Simulation summary

formula; method; remark; adatom–W bond length (shortest) at the lowest-barrier diffusion transition state [Å]; height above the topmost atom of the clean surface at the saddle point of the lowest-barrier hop [Å]; QTAIM (Bader) charge at the saddle point of the lowest-barrier hop [e]; unsigned Hirshfeld spin moment of the adatom in the transition state for the easiest hop [Bohr magnetons]
a single Mo adatom on W(110) with Ge in a quarter of its top layer; r2SCAN+rVV10; the added element's arrangement is assumed; 2.30; 1.43; 0.09; 0.47